Computed values

## Al1 Fe4 W1 [F-43m], neutral Al antisite on the W site, supercell size: 24 atoms
PBEsol+DMFT results
long-time d-shell moment in the paramagnet (maximum over sites): 1.072 μ_B
maximum instantaneous local moment of a d shell: 2.037 μ_B

## Co4 Ta1 Zr1 [F-43m], neutral Zr vacancy, supercell size: 24 atoms
PBEsol+DMFT results
long-time d-shell moment in the paramagnet (maximum over sites): 0.418 μ_B
maximum instantaneous local moment of a d shell: 1.529 μ_B

## K1 Sb5 V3 [P6/mmm]
PBEsol+DMFT results
long-time d-shell moment in the paramagnet (maximum over sites): 0.321 μ_B
maximum instantaneous local moment of a d shell: 1.909 μ_B

## wurtzite AlN [P63mc], Cr substituting for Al, 1 in 36
PBEsol+DMFT results
long-time d-shell moment in the paramagnet (maximum over sites): 2.855 μ_B
maximum instantaneous local moment of a d shell: 3.032 μ_B

## O6 Ru1 Te1 Tl1 [P312], neutral He at an interstitial site, supercell size: 27 atoms
PBEsol+DMFT results
long-time d-shell moment in the paramagnet (maximum over sites): 0.888 μ_B
maximum instantaneous local moment of a d shell: 1.673 μ_B

## 2H-CrS2, neutral S vacancy, supercell size: 24 atoms
PBEsol+DMFT results
long-time d-shell moment in the paramagnet (maximum over sites): 1.259 μ_B
maximum instantaneous local moment of a d shell: 2.264 μ_B

## Nb4 Ni1 P1 [P4/mcc]
PBEsol+DMFT results
long-time d-shell moment in the paramagnet (maximum over sites): 0.090 μ_B
maximum instantaneous local moment of a d shell: 1.740 μ_B

## Al1 Cr1 N2 Ti4 [P-6m2]
PBEsol+DMFT results
long-time d-shell moment in the paramagnet (maximum over sites): 3.725 μ_B
maximum instantaneous local moment of a d shell: 3.952 μ_B

## Mo5 Nb3 [Im-3m]
PBEsol+DMFT results
long-time d-shell moment in the paramagnet (maximum over sites): 0.089 μ_B
maximum instantaneous local moment of a d shell: 1.766 μ_B

## WVS2Se2 [P3m1], neutral S vacancy (site 3 of 4), 36-atom cell
PBEsol+DMFT results
long-time d-shell moment in the paramagnet (maximum over sites): 0.694 μ_B
maximum instantaneous local moment of a d shell: 1.901 μ_B

## Ti3InN [R-3m], S substituting for N, 1 in 7
PBEsol+DMFT results
long-time d-shell moment in the paramagnet (maximum over sites): 0.317 μ_B
maximum instantaneous local moment of a d shell: 1.654 μ_B

## Cr1 N4 Ta1 W2 [P1], neutral W vacancy (site 2 of 2), supercell size: 32 atoms
PBEsol+DMFT results
long-time d-shell moment in the paramagnet (maximum over sites): 2.986 μ_B
maximum instantaneous local moment of a d shell: 3.269 μ_B

## ilmenite NiTiO3, Pb at the Ni position, 1 out of 8
PBEsol+DMFT results
remark: not the ground state
long-time d-shell moment in the paramagnet (maximum over sites): 1.873 μ_B
maximum instantaneous local moment of a d shell: 1.911 μ_B

## Bi1 Br1 Mn1 S2 [C2/m]
PBEsol+DMFT results
remark: not the ground state
long-time d-shell moment in the paramagnet (maximum over sites): 4.845 μ_B
maximum instantaneous local moment of a d shell: 4.861 μ_B

## Cr1 Hf1 N3 Ti1 [P3m1], (11-20) facet, 9.2 Å slab
PBEsol+DMFT results
remark: not the ground state
long-time d-shell moment in the paramagnet (maximum over sites): 3.083 μ_B
maximum instantaneous local moment of a d shell: 3.408 μ_B

## L12 TiAl3, Na at the Ti position, 1 out of 8
PBEsol+DMFT results
long-time d-shell moment in the paramagnet (maximum over sites): 0.196 μ_B
maximum instantaneous local moment of a d shell: 1.673 μ_B

## Al1 Mn1 [Pm-3m], Mo at the Mn position, 1 out of 16
PBEsol+DMFT results
long-time d-shell moment in the paramagnet (maximum over sites): 2.630 μ_B
maximum instantaneous local moment of a d shell: 2.993 μ_B

## FeCo2Ga [Fm-3m], Ti substituting for Ga, 1 in 8
PBEsol+DMFT results
long-time d-shell moment in the paramagnet (maximum over sites): 2.630 μ_B
maximum instantaneous local moment of a d shell: 2.817 μ_B

## Fe1 Ni7 [P4/mmm], neutral Ni vacancy (site 3 of 3), supercell size: 32 atoms
PBEsol+DMFT results
long-time d-shell moment in the paramagnet (maximum over sites): 2.594 μ_B
maximum instantaneous local moment of a d shell: 2.803 μ_B

## B2 In3 Rh6 Sn2 [P-62m], neutral In antisite on the Sn site, supercell size: 26 atoms
PBEsol+DMFT results
long-time d-shell moment in the paramagnet (maximum over sites): 0.029 μ_B
maximum instantaneous local moment of a d shell: 1.192 μ_B

## Hf3TiO8 [P-43m]
PBEsol+DMFT results
long-time d-shell moment in the paramagnet (maximum over sites): 0.017 μ_B
maximum instantaneous local moment of a d shell: 1.178 μ_B

## Mo2 Nb1 V5 [I4/mmm], neutral Nb vacancy, supercell size: 32 atoms
PBEsol+DMFT results
long-time d-shell moment in the paramagnet (maximum over sites): 0.510 μ_B
maximum instantaneous local moment of a d shell: 1.979 μ_B

## CaCo4In6 [I-42m], (001) surface, 9.5 Å film
PBEsol+DMFT results
long-time d-shell moment in the paramagnet (maximum over sites): 0.779 μ_B
maximum instantaneous local moment of a d shell: 1.549 μ_B
effective mass enhancement: 2.045

## A15 Nb3Ge [Pm-3n], Sc substituting for Ge, 25% Sc
PBEsol+DMFT results
long-time d-shell moment in the paramagnet (maximum over sites): 0.073 μ_B
maximum instantaneous local moment of a d shell: 1.737 μ_B

## HfVS2Se2 [Cm]
PBEsol+DMFT results
long-time d-shell moment in the paramagnet (maximum over sites): 1.042 μ_B
maximum instantaneous local moment of a d shell: 1.984 μ_B

## B2 Fe1 W2 [P4/mbm]
PBEsol+DMFT results
long-time d-shell moment in the paramagnet (maximum over sites): 1.382 μ_B
maximum instantaneous local moment of a d shell: 2.070 μ_B

## C2 Ga2 Mn1 V3 [P3m1], neutral Mn vacancy, supercell size: 32 atoms
PBEsol+DMFT results
long-time d-shell moment in the paramagnet (maximum over sites): 1.267 μ_B
maximum instantaneous local moment of a d shell: 2.289 μ_B

## Cu3Au-type PtNi3, Au at the Pt position, 1 out of 8
PBEsol+DMFT results
long-time d-shell moment in the paramagnet (maximum over sites): 0.348 μ_B
maximum instantaneous local moment of a d shell: 1.056 μ_B

## cubic BaMoO3
PBEsol+DMFT results
long-time d-shell moment in the paramagnet (maximum over sites): 0.491 μ_B
maximum instantaneous local moment of a d shell: 1.792 μ_B

## CrMoAs2 [Pmc21]
PBEsol+DMFT results
long-time d-shell moment in the paramagnet (maximum over sites): 0.847 μ_B
maximum instantaneous local moment of a d shell: 2.163 μ_B
effective mass enhancement: 1.573

## Cu2 Rb2 S4 Ti1 [P42/mcm], Cd at the Cu position, 1 out of 8
PBEsol+DMFT results
long-time d-shell moment in the paramagnet (maximum over sites): 0.553 μ_B
maximum instantaneous local moment of a d shell: 1.517 μ_B

## Cr1 Mo2 N4 V1 [P3m1], neutral vanadium vacancy, supercell size: 32 atoms
PBEsol+DMFT results
long-time d-shell moment in the paramagnet (maximum over sites): 1.444 μ_B
maximum instantaneous local moment of a d shell: 2.333 μ_B